- W₂FeB₂ [Immm]: DFT-r2SCAN elastic stiffness constant C11 508 GPa, elastic stiffness constant C12 185 GPa, elastic stiffness constant C13 247 GPa, elastic stiffness constant C22 581 GPa, elastic stiffness constant C23 165 GPa, elastic stiffness constant C33 589 GPa
- Sr4SnS5 [I4]: r2SCAN+rVV10 elastic stiffness constant C16 -14.6 GPa
- Ag₅O₂(PO₄)₂ [P1̄]: DFT-r2SCAN elastic stiffness constant C24 20.0 GPa, elastic stiffness constant C25 -9.8 GPa, elastic stiffness constant C26 43.1 GPa, elastic stiffness constant C34 15.0 GPa, elastic stiffness constant C35 -39.0 GPa, elastic stiffness constant C36 16.6 GPa
- Ca₂MgMoN₄ [Pmn2₁]: DFT-r2SCAN (remark: elastically unstable) elastic stiffness constant C44 59.6 GPa, elastic stiffness constant C55 49.4 GPa, elastic stiffness constant C66 -3.1 GPa
- Au₄SnBi [F4̄3m]: DFT-r2SCAN elastic stiffness constant C11 121 GPa, elastic stiffness constant C12 96.9 GPa, elastic stiffness constant C44 17.7 GPa
- Ag₃(PO₄)₂ [P1]: DFT-r2SCAN elastic stiffness constant C11 87.3 GPa, elastic stiffness constant C12 32.4 GPa, elastic stiffness constant C13 38.7 GPa, elastic stiffness constant C22 65.8 GPa, elastic stiffness constant C23 35.7 GPa, elastic stiffness constant C33 73.7 GPa
- Cu₂Al₂Te₃S [C2]: r2SCAN+rVV10 elastic stiffness constant C44 38.4 GPa, elastic stiffness constant C55 26.6 GPa, elastic stiffness constant C66 41.4 GPa, elastic stiffness constant C15 -10.9 GPa, elastic stiffness constant C25 1.4 GPa, elastic stiffness constant C35 9.6 GPa
- Sr₃ZnNiO₆ [R3̄c]: r2SCAN+U elastic stiffness constant C11 227 GPa, elastic stiffness constant C12 83.3 GPa, elastic stiffness constant C13 63.2 GPa, elastic stiffness constant C33 277 GPa, elastic stiffness constant C44 51.5 GPa, elastic stiffness constant C14 -0.7 GPa
- ZrPd₆Bi [P4/mmm]: DFT-r2SCAN elastic stiffness constant C11 222 GPa, elastic stiffness constant C12 131 GPa, elastic stiffness constant C13 123 GPa, elastic stiffness constant C33 212 GPa, elastic stiffness constant C44 59.6 GPa, elastic stiffness constant C66 76.1 GPa
- Pd₄AgAu₄ [I4/mmm]: DFT-r2SCAN elastic stiffness constant C11 236 GPa, elastic stiffness constant C12 109 GPa, elastic stiffness constant C13 145 GPa, elastic stiffness constant C33 191 GPa, elastic stiffness constant C44 59.3 GPa, elastic stiffness constant C66 19.2 GPa
- Ca₂Au₃In₄ [Pnma]: DFT-r2SCAN elastic stiffness constant C11 94.3 GPa, elastic stiffness constant C12 55.5 GPa, elastic stiffness constant C13 55.3 GPa, elastic stiffness constant C22 88.9 GPa, elastic stiffness constant C23 57.2 GPa, elastic stiffness constant C33 88.6 GPa
- ordered GeTe₀.₅Se₀.₅ [R3̄m]: DFT-r2SCAN elastic stiffness constant C11 115 GPa, elastic stiffness constant C12 20.4 GPa, elastic stiffness constant C13 34.9 GPa, elastic stiffness constant C33 98.0 GPa, elastic stiffness constant C44 63.9 GPa, elastic stiffness constant C14 21.5 GPa
- Mg₃Ni₂Pd [P4/mmm]: DFT-r2SCAN elastic stiffness constant C11 130 GPa, elastic stiffness constant C12 83.0 GPa, elastic stiffness constant C13 82.2 GPa, elastic stiffness constant C33 133 GPa, elastic stiffness constant C44 73.5 GPa, elastic stiffness constant C66 74.3 GPa
- Y2CoZnC [P4/mmm]: DFT-r2SCAN elastic stiffness constant C11 210 GPa, elastic stiffness constant C12 31.1 GPa, elastic stiffness constant C13 36.0 GPa, elastic stiffness constant C33 277 GPa, elastic stiffness constant C44 49.5 GPa, elastic stiffness constant C66 31.2 GPa
- La₂IrGa₃ [Cm]: DFT-r2SCAN elastic stiffness constant C46 12.3 GPa
- Ho₂Mo₂C₃ [C2/m]: DFT-r2SCAN elastic stiffness constant C46 -16.1 GPa